- α-cristobalite SiO2(101) with a single-silanol density of 4.9 nm⁻², band of the bend of OH bonded to Si (mixed with the Si-O stretch of OH bonded to Si; motion of the slab's own bonds; the higher in wavenumber of 2 such; 4 modes per cell) at the reacting site before the step O-H* + SiPh(OMe)3 → O-SiPh(OMe)2* + MeOH, simulation cell of 1.6 nm²: rev-vdW-DF2 (remark: not checked against measurements) infrared intensity (per cell, field normal to the surface) 89 km/mol
- clean (111) facet of Cu, dichlorobis(cyclopentadienyl)hafnium adsorbed on a full inhibitor layer of acetic acid (bound by AcOH → C2H3O2* + ½ H2; 6.7 per nm²), supercell area of 1.48 nm²: r2SCAN+rVV10 shortest distance from the molecule's Cl to an inhibitor's H 2.91 Å, height of the precursor's Hf above the undisturbed layer's top heavy atom 4.0 Å, net Bader charge of the adsorbed molecule 0.01 e